Computed values

- perovskite cell of 8 BaTiO₃ units with co-substitution of 1 Ti by Ta and 1 O by N, stress-free monoclinic Cm phase, most stable ordering found, pseudocubic frame with a ≤ b ≤ c: LDA (remark: the same calculation in PBEsol on the r2SCAN+rVV10 structure missed its lab check) optical permittivity along a 6.25, optical permittivity along b 6.25, optical permittivity along c 6.52
- polar orthorhombic (Pca21) HfO2 with C on 1.56% of the anion sites and compensating vacancies on 1.56% of the O sites, stress-free, Hf32CO62 cell: HSE06 on r²SCAN+rVV10 geometries (remark: not checked against measurements) theoretical band gap (counting any defect levels) 3.8 eV